Computed values

With PBEsol, we obtain for CsKLa2O4 (C2/m) a volume of 19.5 Å³/atom.
Calculations on the Mg-Ni-Be compound MgNi$_{2}$Be (P4/mmm) with r²SCAN yield a net moment of 0.00 μB/atom.
With vdW-DF-cx, we obtain for BaHSCl (C2/m) a net moment of 0.00 μB/atom.
With r²SCAN, we obtain for the Y-Pb-Sn compound Y$_{2}$Pb$_{5}$Sn (Pmmm) a volume of 28.4 Å³/atom.
With r²SCAN, we obtain for SmAsO4 (I41/a) (remark: 4f levels left out) a calculated band gap of 4.96 eV.
Calculations on Ge$_{4}$Te$_{3}$I$_{2}$ (P-3m1) with r2SCAN+rVV10 yield a mean electron mass of 0.51 m_e.
Calculations on AuZn4Ga4 (I4/mmm) with r²SCAN yield a net moment of 0.00 μB/atom.
Calculations on Ti$_{3}$Ba$_{4}$GeO$_{12}$ (R3m) with r²SCAN yield an electronic permittivity by r2SCAN of 5.31.
With r2SCAN+rVV10, we obtain for La$_{3}$H$_{7}$ (lanthanum hydride) (P-3m1) a volume of 13.3 Å³/atom.
With r²SCAN, we obtain for Li$_{3}$S$_{2}$ (lithium sulfide) (P-3m1) an energy of formation of -1.28 eV/atom.
With HSE06, we obtain for CaRb$_{2}$SiO$_{4}$ (I-4) a calculated least direct gap of 5.11 eV.
Calculations on Zr$_{3}$GeO$_{8}$ (I-42m) with r²SCAN yield an electronic permittivity by r2SCAN of 4.79.
With r²SCAN, we obtain for CaRhH2 (P4/mmm) an energy of formation of -0.62 eV/atom.
With r²SCAN, we obtain for Sr2InN (Cmcm) a root-mean-square Fermi velocity of 4.08 10⁵ m/s and a ratio of the highest to the middle plasma frequency in r2SCAN of 1.6.
Calculations on SbI$_{2}$Cl (Immm) with optB88-vdW yield a net moment of 0.00 μB/atom.
With PBEsol, at 300 K with vibrations, we obtain for Pd$_{3}$Tl$_{2}$Te$_{2}$ (palladium thallium telluride) (R-3m) a volume at 300 K with vibrations by PBEsol of 22.42 Å³ per atom.